First-principles data

formula, space group, system, method, total energy with respect to the Pc configuration with 38% unlike-atom pairs [meV atom⁻¹]
monoclinic ordered Ta₀.₅Nb₀.₅P, "Pc, #7", "Pc ordered phase, 75% dissimilar pairs", GGA-PBEsol, -0.106